Computed values

When perovskite ZnKF3 (space group Pm-3m) (P = 15 GPa) is calculated with r2SCAN, the theoretical minimum direct band gap is 7.812 eV. We ran HSE06 on ZrAg3NaSe4 (space group P-43m) and found that its theoretical minimum direct band gap is 2.695 eV.